DFT results

r²SCAN gives La2Pd3GaAs4 in P-4m2 a states at the Fermi level per eV per atom of its element (As 4p) of 0.45. r²SCAN+rVV10 gives La8Sb3As3 in C2 a states at the Fermi level per eV per atom of its element (La 5d) of 1.35, a states at the Fermi level per eV per atom of its element (La 4f) of 0.13, a states at the Fermi level per eV per atom of its element (Sb 5s) of 0.009, a states at the Fermi level per eV per atom of its element (Sb 5p) of 0.14, a states at the Fermi level per eV per atom of its element (As 4s) of 0.009 and a states at the Fermi level per eV per atom of its element (As 4p) of 0.13. r²SCAN predicts that Ni$_{2}$Rh$_{2}$GeSi in #99 has a states at the Fermi level per eV per atom of its element (Ni 3d) of 0.84, a states at the Fermi level per eV per atom of its element (Rh 4d) of 0.88, a states at the Fermi level per eV per atom of its element (Ge 4s) of 0.072, a states at the Fermi level per eV per atom of its element (Ge 4p) of 0.23 and a states at the Fermi level per eV per atom of its element (Si 3p) of 0.21. r²SCAN gives Cr$_{5}$Rh$_{6}$Ge in #71 a states at the Fermi level per eV per atom of its element (Cr 3d) of 0.77, a states at the Fermi level per eV per atom of its element (Rh 4d) of 0.56, a states at the Fermi level per eV per atom of its element (Ge 4s) of 0.053 and a states at the Fermi level per eV per atom of its element (Ge 4p) of 0.25. r²SCAN gives Ti2CuAs3 in P-4m2 a states at the Fermi level per eV per atom of its element (Ti 3d) of 1.01, a states at the Fermi level per eV per atom of its element (Cu 3d) of 0.15, a states at the Fermi level per eV per atom of its element (As 4s) of 0.006 and a states at the Fermi level per eV per atom of its element (As 4p) of 0.20. r²SCAN gives Y$_{2}$NiRh in #11 a states at the Fermi level per eV per atom of its element (Y 4d) of 0.56, a states at the Fermi level per eV per atom of its element (Ni 3d) of 0.36 and a states at the Fermi level per eV per atom of its element (Rh 4d) of 0.29. r²SCAN gives MnZr2Se4 in C2/m a states at the Fermi level per eV per atom of its element (Mn 3d) of 0.13, a states at the Fermi level per eV per atom of its element (Zr 4d) of 0.76 and a states at the Fermi level per eV per atom of its element (Se 4p) of 0.085. r²SCAN gives Y$_{2}$Ru$_{2}$Sn$_{2}$C in #12 a states at the Fermi level per eV per atom of its element (Y 4d) of 0.71, a states at the Fermi level per eV per atom of its element (Ru 4d) of 0.66, a states at the Fermi level per eV per atom of its element (Sn 5s) of 0.029, a states at the Fermi level per eV per atom of its element (Sn 5p) of 0.24 and a states at the Fermi level per eV per atom of its element (C 2p) of 0.15. r²SCAN predicts that ordered SrIn$_{1.5}$Al$_{0.5}$ in #8 has a states at the Fermi level per eV per atom of its element (Sr 4d) of 0.24, a states at the Fermi level per eV per atom of its element (In 5s) of 0.048, a states at the Fermi level per eV per atom of its element (In 5p) of 0.18 and a states at the Fermi level per eV per atom of its element (Al 3p) of 0.21. r²SCAN+rVV10 gives La8As4PS3 in R-3m a states at the Fermi level per eV per atom of its element (La 5d) of 0.51, a states at the Fermi level per eV per atom of its element (La 4f) of 0.083, a states at the Fermi level per eV per atom of its element (As 4s) of 0.001, a states at the Fermi level per eV per atom of its element (As 4p) of 0.078, a states at the Fermi level per eV per atom of its element (P 3p) of 0.078 and a states at the Fermi level per eV per atom of its element (S 3p) of 0.047. r²SCAN gives MoRh$_{6}$Pt in #123 a states at the Fermi level per eV per atom of its element (Mo 4d) of 0.64, a states at the Fermi level per eV per atom of its element (Rh 4d) of 0.97 and a states at the Fermi level per eV per atom of its element (Pt 5d) of 1.07. r²SCAN predicts that Mg2RhAu3 in Pm has a states at the Fermi level per eV per atom of its element (Rh 4d) of 1.05 and a states at the Fermi level per eV per atom of its element (Au 5d) of 0.085. r²SCAN gives Fe$_{3}$IrP$_{8}$ in #10 a states at the Fermi level per eV per atom of its element (Fe 3d) of 0.23, a states at the Fermi level per eV per atom of its element (Ir 5d) of 0.27 and a states at the Fermi level per eV per atom of its element (P 3p) of 0.078. r²SCAN predicts that CrNi15Zn4 in P4/mmm has a states at the Fermi level per eV per atom of its element (Cr 3d) of 0.95, a states at the Fermi level per eV per atom of its element (Ni 3d) of 0.70 and a states at the Fermi level per eV per atom of its element (Zn 3d) of 0.018. r²SCAN gives Ag$_{3}$TeS in #2 a states at the Fermi level per eV per atom of its element (Ag 4d) of 0.088, a states at the Fermi level per eV per atom of its element (Te 5s) of 0.008, a states at the Fermi level per eV per atom of its element (Te 5p) of 0.59 and a states at the Fermi level per eV per atom of its element (S 3p) of 0.31. r²SCAN gives PrPdIn$_{2}$ in #107 a states at the Fermi level per eV per atom of its element (Pr 5d) of 0.66, a states at the Fermi level per eV per atom of its element (Pd 4d) of 0.18, a states at the Fermi level per eV per atom of its element (In 5s) of 0.028 and a states at the Fermi level per eV per atom of its element (In 5p) of 0.39. r²SCAN gives Y3Ni7Ge4 in C2/m a states at the Fermi level per eV per atom of its element (Y 4d) of 0.50, a states at the Fermi level per eV per atom of its element (Ni 3d) of 0.64, a states at the Fermi level per eV per atom of its element (Ge 4s) of 0.027 and a states at the Fermi level per eV per atom of its element (Ge 4p) of 0.46. r²SCAN predicts that CaYAgSn in F-43m has a states at the Fermi level per eV per atom of its element (Ca 3d) of 0.37, a states at the Fermi level per eV per atom of its element (Y 4d) of 0.76, a states at the Fermi level per eV per atom of its element (Ag 4d) of 0.022, a states at the Fermi level per eV per atom of its element (Sn 5s) of 0.033 and a states at the Fermi level per eV per atom of its element (Sn 5p) of 0.11. r²SCAN gives La$_{2}$AuGe$_{3}$ in #69 a states at the Fermi level per eV per atom of its element (La 5d) of 0.60, a states at the Fermi level per eV per atom of its element (La 4f) of 0.072, a states at the Fermi level per eV per atom of its element (Au 5d) of 0.074, a states at the Fermi level per eV per atom of its element (Ge 4s) of 0.035 and a states at the Fermi level per eV per atom of its element (Ge 4p) of 0.11. r²SCAN gives CaPtZn$_{2}$ in #63 a states at the Fermi level per eV per atom of its element (Ca 3d) of 0.52, a states at the Fermi level per eV per atom of its element (Pt 5d) of 0.18 and a states at the Fermi level per eV per atom of its element (Zn 3d) of 0.007. r²SCAN gives Y6CoPt2 in P21/c a states at the Fermi level per eV per atom of its element (Y 4d) of 0.87, a states at the Fermi level per eV per atom of its element (Co 3d) of 0.34 and a states at the Fermi level per eV per atom of its element (Pt 5d) of 0.11. r²SCAN gives Cr$_{2}$Ni$_{9}$Zn in #123 a states at the Fermi level per eV per atom of its element (Cr 3d) of 1.27, a states at the Fermi level per eV per atom of its element (Ni 3d) of 1.04 and a states at the Fermi level per eV per atom of its element (Zn 3d) of 0.015. r²SCAN predicts that Fe7CoN2 in Fm-3m has a states at the Fermi level per eV per atom of its element (Fe 3d) of 0.75, a states at the Fermi level per eV per atom of its element (Co 3d) of 1.06 and a states at the Fermi level per eV per atom of its element (N 2p) of 0.084. r²SCAN predicts that Sc2RuGe2 in C2/m has a states at the Fermi level per eV per atom of its element (Sc 3d) of 0.77, a states at the Fermi level per eV per atom of its element (Ru 4d) of 0.64, a states at the Fermi level per eV per atom of its element (Ge 4s) of 0.015 and a states at the Fermi level per eV per atom of its element (Ge 4p) of 0.21. r²SCAN gives La2Ag6Ga3 in P-62m a states at the Fermi level per eV per atom of its element (La 5d) of 0.78, a states at the Fermi level per eV per atom of its element (La 4f) of 0.082, a states at the Fermi level per eV per atom of its element (Ag 4d) of 0.054, a states at the Fermi level per eV per atom of its element (Ga 4s) of 0.029 and a states at the Fermi level per eV per atom of its element (Ga 4p) of 0.54. r²SCAN predicts that AgZnSb in #12 has a states at the Fermi level per eV per atom of its element (Ag 4d) of 0.020, a states at the Fermi level per eV per atom of its element (Zn 3d) of 0.004, a states at the Fermi level per eV per atom of its element (Sb 5s) of 0.009 and a states at the Fermi level per eV per atom of its element (Sb 5p) of 0.20. r²SCAN predicts that CuAu4Al2 in R-3m has a states at the Fermi level per eV per atom of its element (Cu 3d) of 0.089, a states at the Fermi level per eV per atom of its element (Au 5d) of 0.072 and a states at the Fermi level per eV per atom of its element (Al 3p) of 0.32. r²SCAN+rVV10 predicts that CaLa$_{4}$Se$_{5}$ in #87 has a states at the Fermi level per eV per atom of its element (Ca 3d) of 0.25, a states at the Fermi level per eV per atom of its element (La 5d) of 0.82, a states at the Fermi level per eV per atom of its element (La 4f) of 0.19 and a states at the Fermi level per eV per atom of its element (Se 4p) of 0.057. r²SCAN gives Mg$_{3}$PtIn in #59 a states at the Fermi level per eV per atom of its element (Pt 5d) of 0.18, a states at the Fermi level per eV per atom of its element (In 5s) of 0.081 and a states at the Fermi level per eV per atom of its element (In 5p) of 0.63. r²SCAN gives Mn$_{5}$Ge in #65 a states at the Fermi level per eV per atom of its element (Mn 3d) of 0.60, a states at the Fermi level per eV per atom of its element (Ge 4s) of 0.028 and a states at the Fermi level per eV per atom of its element (Ge 4p) of 0.28. r²SCAN+U gives K3Mn2O8 in R-3m a states at the Fermi level per eV per atom of its element (Mn 3d) of 0.76 and a states at the Fermi level per eV per atom of its element (O 2p) of 0.28. r²SCAN gives Cr$_{2}$NiPt$_{9}$ in #123 a states at the Fermi level per eV per atom of its element (Cr 3d) of 1.24, a states at the Fermi level per eV per atom of its element (Ni 3d) of 1.87 and a states at the Fermi level per eV per atom of its element (Pt 5d) of 1.07.